According to r2SCAN, the Ru_i defect in MgZn3Se4 [No. 215] (alloy with an ordered atomic arrangement) has a Q_Bader(Ru), q = +2 of 0.35 e, a Q_Bader(Ru), q = +1 of 0.17 e and a Q_Bader(Ru), q = 0 of -0.01 e. According to r2SCAN ΔSCF, V_Y-Zr_Y in C-type Y2O3 (charge -2, on the Y site with 6 O at 2.28 Å and the Y site with 6 O at 2.25 to 2.33 Å, atom: O with 3 Y at 2.13 to 2.24 Å, 2.6 Å from the defect) (remark: such values missed their lab check) has an O 1s binding energy shift with respect to the pristine bulk of -1.26 eV, an initial-state contribution to the O 1s core-level shift relative to the perfect crystal of -1.25 eV and a ΔEB(O 1s) due to final-state effects (vs. the pristine host) of -0.01 eV. At the ωB97M-V//r2SCAN+rVV10 level, the reaction Zr* + 4 F* + 2 HCl(g) → Zr vacancy + ZrF2Cl2(g) + 2 HF(g) at a top Zr atom (originally bonded to 6 F; already out on the surface, 6.4 Å from its lattice site) on fluorinated m-ZrO2(-111) with 18.0 F/nm² (1.33 nm² cell of a rebuilt version of the surface) (remark: r2SCAN+rVV10 missed its lab check on which materials etch; the surface has many rebuilt forms, and lower ones may exist; the surface is metastable, as it has a lower form) shows an overall reaction energy per removed atom of 2.97 eV. According to BEEF-vdW on rev-vdW-DF2 geometries, an ordered monolayer of the phosphonic acid C6H2F5O3P (R-PO(OH)2 → RPO3H* + ½ H2, R = pentafluorophenyl) on bare NiAl(110) (2.89 molecules per nm², 1 per cell) (remark: not checked against measurements) has a ΔE_rxn per molecule (vs uncoated surface + gas, negative if favourable) of -2.31 eV and a Φ_bare of 4.91 eV. At the RPBE level, a supported Al_3 cluster on Mo(110) with a half-monolayer (2×1) adlayer of O in 3-fold hollows (lowest-energy structure found, surface reactions included) (remark: the same calculation in r2SCAN+rVV10 missed its lab check; it reacts with the surface, and a lower structure may well be missing) shows a binding energy per atom relative to isolated adatoms (positive = bound) of 0.66 eV, an energy per atom relative to the bulk metal of -0.29 eV and a binding energy per atom relative to free atoms (positive = bound) of 3.44 eV. According to optB86b-vdW on r2SCAN geometries, the Ge_N defect in Ta4N5 [No. 87] (most favorable crystallographically distinct site, rich conditions limited only by the pure elements or spontaneous vacancies, no other intermetallics or compounds included) (remark: not checked against measurements) has a Ge impurity formation energy in the Ta-rich limit, referenced to bulk Ge of 3.17 eV and a Ge impurity formation energy in the N-rich limit, referenced to bulk Ge of 5.21 eV. At the r2SCAN+rVV10 level, a shorted capacitor of wurtzite Zn0.67Mg0.33O (0001) between Zr-ended ZrB2(0001) electrodes (8 cation planes thick, ordered alloy with zigzag chains of the rarer cation, AlB2-type ZrB2 strained to fit the film, single domain, planes counted from the interface that the polarization points away from) (remark: not checked against measurements; an interface reacted) shows a polar cation–anion off-centring along the film normal in cation layer 1 of 1.03 Å, a polar cation–anion off-centring along the film normal in cation layer 2 of 0.66 Å, a polar cation–anion off-centring along the film normal in cation layer 3 of 0.63 Å, a polar cation–anion off-centring along the film normal in cation layer 4 of 0.63 Å, a polar cation–anion off-centring along the film normal in cation layer 5 of 0.62 Å and a polar cation–anion off-centring along the film normal in cation layer 6 of 0.62 Å. At the optB86b-vdW level, a bilayer of CdI2-prototype ZnCl2 with antiparallel layers sliding from the AbC AcB to the AbC BaC stacking (sites labeled bottom to top, uppercase for anions and lowercase for cations) (remark: not checked against measurements) shows a line energy of a shear domain wall in the Frenkel-Kontorova model of 0.385 eV/nm, a formation energy of a tensile domain wall within the FK model of 0.687 eV/nm and a FK-model width of a tensile domain boundary of 5.61 nm.